{"compound": "InGaZnO4", "space_group": "P2/m, #10", "system": "Re on the Ga site (Re_{Ga}), Ga and Zn ordered in rows, charge +4, atom: Zn with 4 O at 1.90 to 2.13 Å, 3.4 Å from the defect", "method": "HSE06 ΔSCF on r2SCAN geometries", "remark": "such values missed their lab check, which had only other elements", "ΔBE(Zn 2p) vs. defect-free bulk [eV]": 1.68}